Calculated properties

At the LDA level, Ta,N-codoped polar orthorhombic HfO2 (Pca2₁) with Ta on 6.25% of cation sites and N on 3.12% of anion sites (stress-free, one quasi-random Hf30Ta2O62N2 cell) (remark: not checked against measurements) shows an a-axis lattice constant of 5.179 Å, a b-axis lattice parameter of 4.968 Å and a cell parameter c of 4.996 Å.
According to CCSD(T)//PBE0-D3(BJ), the gas-phase reaction TiCl4 + NH3 → TiCl3(NH2) + HCl (remark: not checked against measurements; the barrier from the reactants' complex may be much higher) has an apparent enthalpy barrier of the single step at 298 K, relative to infinitely separated reactants of 82.2 kJ/mol.